Simulation summary

formula  space group  method  lowest zone-center optical phonon frequency (negative if imaginary) [cm^-1]
ordered CuS0.5Te0.5  I-42d, #122  GGA-PBEsol  57.03
Co5Ni4  I4/mmm  PET-OMat-S (machine-learned potential)  163.2